compound; system; method; remark; principal ⁸⁹Y hyperfine value (smallest in size) [MHz]; principal ⁸⁹Y hyperfine value (middle in size) [MHz]; principal ⁸⁹Y hyperfine value (largest in size) [MHz]
cubic O₃Y₂; vacancy on the oxygen sublattice neighboring a vacancy on the oxygen sublattice, charge +1, spin 1/2, about C2 symmetry, nucleus: Y with 5 O at 2.22 to 2.32 Å, 4.19 Å from the atom with the most spin, mean of 2 alike; HSE06; "hardly checked against measurements for such a metal; the orbital term is left out, and may be large; the isotropic part lacks core polarization"; -35.3; -35.9; -42.3